DFT results

- Ta₄Mo₃ (space group R3m): SevenNet-0 (machine-learned potential) lowest optical-branch frequency at the BZ center (negative for an imaginary mode) 68.38 cm-1
- Sn₃PtS₈ (space group R3̄m), two-dimensional (2D) nanosheet, 2 layers: HSE06+D3 calculated band gap 2.3 eV
- Zr₂Ga(101̄0) surface (space group P6₃/mmc), 4.2 Å film: r2SCAN+D3(BJ) DOS within ~0.2 eV of E_F 1.532 states/eV per atom
- Ge₄TeS₃Se₄ (space group P1): PBEsol+D3(BJ) (remark: doubtful: it includes the strain energy of another functional's geometry) E_form -0.2 eV/atom